## ordered Mg0.5Cd0.5HfRe2Fe2 [P1, No. 1]
PBEsol results
mean nearest-neighbour (NN) distance of cadmium for a coordination number of 16: 2.975 Å